When In3GaO6 (space group #146) ((0001) in-plane biaxial strain of -1%) is calculated with r2SCAN, the mean electron mass is 0.20 m_e.
When Ag3SbO3 (space group R3c) is calculated with mBJ, the mean electron mass is 1.54 m_e.
We ran PBE on SnGeSi4 (space group #156) and found that its bulk modulus is 70 GPa.
When Hf3SiO8 (space group #10) (at a pressure of 3 GPa) is calculated with PBEsol, the mean electron mass is 0.61 m_e.
When Ag (space group Fm-3m) is calculated with SCC-DFTB (tight binding), the density of states within about 0.2 eV of the Fermi level is 0.338 states/eV per atom and the mean Fermi velocity is 11.65 10⁵ m/s.
We ran PBE+U on MgYCr3O8 (space group Cm) and found that its largest spin moment on one atom is 2.950 μB.
When Mo3Fe3Ge2 (space group #47) (uniaxially strained by -4.5% along [100]) is calculated with PBE, the density of states within about 0.2 eV of the Fermi level is 0.852 states/eV per atom, the spin polarisation near the Fermi level is -26.45 %, the largest spin moment on one atom is 2.295 μB, the energy relative to the unstrained cell is 7.490 meV/atom and the uniaxial stress, positive in tension is -4.016 GPa.
We ran PBE+D3 on Ag3Cd3Sn2 (space group #25) (sheared by +0.75% between the [001] and [100] axes) and found that its computed band gap is 0.00 eV.